Na2PH in I4mm
functional: GGA-PBEsol
mean electron mass: 0.21 electron masses